Simulation summary

Q: What does DFT (r2SCAN) give for BaNiRuGe2 (I-4m2)?
A: The density of states within about 0.4 eV of the Fermi level is 0.348 states/eV per atom.

Q: What does DFT (r2SCAN) give for the (010) surface of AlLa2Si (Pmc2_1, no. 26) (6.1 Å film)?
A: The density of states within about 0.2 eV of the Fermi level is 1.125 states/eV per atom.

Task: estimate the HSE12s result for a rhenium-for-manganese substitution in AlMn (Pm-3m, no. 221) (1 in 16).
Answer: density of states within about 0.4 eV of the Fermi level 0.332 states/eV per atom, spin polarisation near the Fermi level -26.95 %, net spin moment of the cell 58.84 μB and largest spin moment on one atom 4.364 μB

Task: estimate the DFT (r2SCAN) result for the (10-11) surface of Sc4HfAl2 (R-3m) (8.2 Å film).
Answer: mean distance to the nearest neighbour 2.790 Å, distance between the film's outermost nuclei 7.585 Å and shortest distance between two atoms 2.678 Å

Task: estimate the DFT (r2SCAN) result for a neutral Sn-on-Br antisite in La5Sn3Br (P63/mcm) (36-atom cell).
Answer: density of states within about 0.4 eV of the Fermi level 0.775 states/eV per atom

Task: estimate the hybrid DFT (HSE06) result for NaLiCO3 (P-62m).
Answer: lattice constant a 8.297 Å and lattice constant c 3.373 Å

Q: What does HISS+SOC give for the (100) surface of HgTe2Zn (Pmn2_1, no. 31) (6.6 Å film)?
A: The ionization energy is 5.64 eV.

Task: estimate the DFT (r2SCAN) result for tetragonal zircon BiO4V.
Answer: lattice constant a 7.310 Å and lattice constant c 6.453 Å
As measured, it has a = 7.303 Å (dreyerite, zircon type, single crystal, X-ray diffraction).

Q: What does hybrid DFT (HSE06) give for the (0001) surface of Co3Ni3Pt (P6_3/m, no. 176) (6.1 Å film) (remark: doubtful: it includes the strain energy of another functional's geometry)?
A: The surface energy is 1.39 J/m2.

Task: estimate the r²SCAN+D3(BJ)-ATM result for a neutral As vacancy (site 1 of 6) in Ga4PAs3 (P3m1) (48-atom cell) (remark: doubtful: the moment doesn't fit the electron count, so bands are partly filled on this k-mesh).
Answer: net spin moment of the cell 0.875 μB and largest spin moment on one atom 0.107 μB

Task: estimate the r²SCAN+rVV10 result for the (101) surface of Ga2Ni4Sr (I4/mcm, no. 140) (13.1 Å film).
Answer: density of states within about 0.2 eV of the Fermi level 0.737 states/eV per atom

Q: What does RPA@r²SCAN give for AsNbRh (Pnma, no. 62)?
A: The formation energy is -0.68 eV/atom.